Calculated properties

crystal & case & theory & zero-point vibrational energy (ZPVE) [eV] \\
\hline
gaseous Pt(OH)(hfac) & name: (hexafluoroacetylacetonato)(hydroxo)platinum & ωB97X-D3(BJ) & 2.242 \\